Crystal; Symmetry; Case; Functional; Remark; Result
Be4SiAs2Se3; I-4m2; -; HSE; -; theoretical band gap 2.19 eV
Tl2AgInSb2Te2Se4; P-3m1; -; r²SCAN; without LO-TO splitting; top optical phonon 179 cm⁻¹
ordered ZnGa0.5Al1.5; P63/mmc; -; r²SCAN; -; "ratio of the second-greatest to the greatest of the three principal plasma energies 1; share of sunlight that a flat surface absorbs 10 %; transmittance of daylight through a film 10 nm thick 8 %; plasmonic quality −ε1/ε2 at 633 nm 2.64; reflectance at 633 nm 92 %; contrast of the reflectance between polarisations at 633 nm 1 points"
NaMoO2; R-3m; temperature: 300; r2SCAN+U; -; "share of the heat-carrying phonons' scattering that is by four-phonon collisions at 300 K by the Boltzmann equation in r2SCAN+U 19.4 %; free path beyond which half of the heat is carried at 300 K by the Boltzmann equation in r2SCAN+U 37.0 nm"
LiUF6; R-3; -; r2SCAN+U; -; volume 14.1 Å³ per atom
Mg4GeO6; R-3m; -; HSE; -; net moment 0.00 μB per atom
Zr2Si; I4/mcm; -; r²SCAN; -; bulk modulus 132 GPa
TlAgAlF7; Imma; -; r2SCAN+rVV10; -; theoretical band gap 1.20 eV